DFT results

rev-vdW-DF2 predicts that the reaction Ru(dmbd)(CO)* → Ru(dmbd)* + CO* on Al-terminated RuAl(100) (dmbd: 2,3-dimethylbutadiene) (remark: this method missed its lab check) has a reaction barrier measured from the adsorbed reactant of 1.93 eV.
optB88-vdW//rev-vdW-DF2 gives the reaction RuO(CH2CHCH2)* → Ru(CH2CHCH2)* + O* on Ru(0001) (remark: the same calculation in rev-vdW-DF2 missed its lab check) a reaction barrier measured from the adsorbed reactant of 0.25 eV.
optB88-vdW//rev-vdW-DF2 predicts that *CH3CCHCCH → *CH2CCHCCH + *H over Mo(321) (remark: the same calculation in rev-vdW-DF2 missed its lab check) has a reaction barrier measured from the adsorbed reactant of 0.50 eV.
optB88-vdW//rev-vdW-DF2 gives the reaction Mo((CH3)3CN)2(N(CH3)2)2(NH3)* → Mo((CH3)3CN)2(N(CH3)2)2* + NH3* on Mo/N-terminated β-Mo2N(001) (remark: the same calculation in rev-vdW-DF2 missed its lab check; the program warned about an electronic state) a reaction barrier measured from the adsorbed reactant of 0.45 eV.
rev-vdW-DF2 predicts that the reaction Ni(iPr-amd)2* → Ni(CH3CH(CH3)NC(CH2)NCH(CH3)CH3)(iPr-amd)* + H* on Si-terminated NiSi2(111) (iPr-amd: N,N'-diisopropylacetamidinate) (remark: this method missed its lab check) has a reaction barrier measured from the adsorbed reactant of 1.93 eV and an ETS − E(gas-phase reactant) of -1.21 eV.
RPBE//rev-vdW-DF2 gives IrH(PF3)2* → Ir(PF3)2* + H* on Al/Ir-terminated IrAl(110) a reaction barrier measured from the adsorbed reactant of 0.16 eV.
optB88-vdW//rev-vdW-DF2 gives the reaction SiH4* → SiH3* + H* on Si-terminated tetragonal MoSi2(112) precovered with 4.0 N(CH3)2 per nm² (slab area 1.24 × 10⁻¹⁴ cm² per cell) (remark: the same calculation in rev-vdW-DF2 missed its lab check on clean surfaces' barriers; the saddle has no imaginary mode on a rigid slab) a reaction barrier measured from the adsorbed reactant of 1.03 eV, an ETS − E(gas-phase reactant) of 0.71 eV and a difference in gas-referenced transition-state energy between the covered and clean surfaces (covered − clean) of 0.43 eV.
RPBE//rev-vdW-DF2 gives the elementary step SiClI2* → SiClI* + I* over the silicon-terminated (021) facet of C49-phase TiSi2 (axis convention a < c < b) (remark: the surface itself rearranges; an adsorbate has partly split; the barrier may be far too high, as the path may not begin at the reactant's lowest pose) a reaction barrier measured from the adsorbed reactant of 0.10 eV.
optB88-vdW//rev-vdW-DF2 predicts that *CH3NH → *CH3N + *H on Mo5Si3(110) (Si-terminated) (remark: the same calculation in rev-vdW-DF2 missed its lab check) has a reaction barrier measured from the adsorbed reactant of 1.32 eV.
rev-vdW-DF2 predicts that the elementary step SiClOC(CH3)(CHC(CH3)(O))* → acac* + SiCl* over the Ni/Si-terminated NiSi(111) slab (acac: acetylacetonate) (remark: this method missed its lab check; the barrier may be too low, as DFT didn't follow the whole path) has a reaction barrier measured from the adsorbed reactant of 0.59 eV.
optB88-vdW//rev-vdW-DF2 predicts that the reaction Al(CH3CH(CH2)CH3)2(CH2CHCH2)* → Al(CH3CH(CH2)CH3)(CH2CHCH2)* + CH3CH(CH2)CH3* on Al/Co-terminated CoAl(110) (remark: the same calculation in rev-vdW-DF2 missed its lab check; a bond is so stretched that an adsorbate may be little more than its pieces; the program warned about an electronic state) has a reaction barrier measured from the adsorbed reactant of 0.43 eV.
rev-vdW-DF2 predicts that the step Al(N(CH3)2)F2* → AlF2* + N(CH3)2* on the Al/Ni-terminated NiAl(110) surface (remark: this method missed its lab check) has a reaction barrier measured from the adsorbed reactant of 0.97 eV and an ETS − E(gas-phase reactant) of -1.32 eV.
r2SCAN+rVV10//rev-vdW-DF2 predicts that NH2N(ads) → NH2(ads) + N(ads) on HfN(100) (Hf/N termination) (remark: the same calculation in rev-vdW-DF2 missed its lab check; the program warned about an electronic state) has a reaction barrier measured from the adsorbed reactant of 0.79 eV.
optB88-vdW//rev-vdW-DF2 predicts that the reaction SiCl4* → SiCl3* + Cl* on Si-terminated PtSi(011) (axes b < a < c) (remark: the same calculation in rev-vdW-DF2 missed its lab check) has a reaction barrier measured from the adsorbed reactant of 0.54 eV and an ETS − E(gas-phase reactant) of 0.04 eV.
r2SCAN+rVV10//rev-vdW-DF2 gives the reaction Ir(CH2CCH2)* → Ir* + CH2CCH2* on Ir(211) (remark: the same calculation in rev-vdW-DF2 missed its lab check) a reaction barrier measured from the adsorbed reactant of 0.91 eV.
r2SCAN+rVV10//rev-vdW-DF2 predicts that the elementary step SiH2N(C(CH3)(NCH3))(CH3)* → SiHN(C(CH3)(NCH3))(CH3)* + H* on the (0001) surface of cobalt (remark: the same calculation in rev-vdW-DF2 missed its lab check) has a reaction barrier measured from the adsorbed reactant of 0.45 eV.